According to GGA-PBEsol, Ag₂InO₄ in I4₁/a, tetragonal (remark: without LO-TO splitting) has a highest phonon wavenumber at q = 0 (without LO–TO splitting) of 554 cm-1.
According to DFT-LDA, TaPdTe₃S in P3m1, trigonal (remark: doubtful: it includes the strain energy of another functional's geometry) has a heat of formation of -0.25 eV atom⁻¹.
At the r2SCAN meta-GGA level, RbMg4Bi3 in P4/mmm shows a reciprocal of the direction-averaged inverse hole effective mass of 0.467 mₑ.
At the rVV10 level, TiSn₃Se₈ in P2/m, monoclinic (+3.6% [100] uniaxial strain, lateral dimensions fixed) (remark: without LO-TO splitting) shows a highest phonon wavenumber at q = 0 (without LO–TO splitting) of 233 cm-1.